Calculated properties

crystal  space group  case  functional  result
wurtzite GaN  P63mc  Co on Ga's site, charge -1, spin 3/2, about C3v symmetry, nucleus: Ga with 4 N at 1.94 to 1.95 Å, 5.17 Å from the atom with the most spin  DD-PBE0 on HSE06 geometries  ⁶⁹Ga quadrupole coupling constant -1.81 MHz; N↑ − N↓ in the atom's Voronoi cell 0.001 electrons
monoclinic Ga2O3  -  V(Ga)-F(O), charge 0, spin 1, on the Ga site with 4 O at a mean 1.84 Å and the O site with 3 Ga at a mean 1.91 Å, about C1 symmetry, nucleus: Ga with 6 O at 1.89 to 2.03 Å, part of the defect, 3.69 Å from the atom with the most spin  PBEsol on HSE06 geometries  ⁶⁹Ga quadrupole coupling constant 17.2 MHz; N↑ − N↓ in the atom's Voronoi cell -0.007 electrons
monoclinic Ga1 In1 O4 Zn1  P2/m  V(O)-V(In), Ga and Zn ordered in rows, charge 0, spin 1/2, on the In site with 6 O at a mean 2.19 Å and the O site with 3 In and 1 Zn at a mean 2.12 Å, about Cs symmetry, nucleus: Ga with 5 O at 1.86 to 2.22 Å, 4.61 Å from the atom with the most spin, mean of 2 alike  HSE06  ⁶⁹Ga quadrupole coupling constant -9.98 MHz; electric field gradient asymmetry parameter 0.25; N↑ − N↓ in the atom's Voronoi cell 0.000 electrons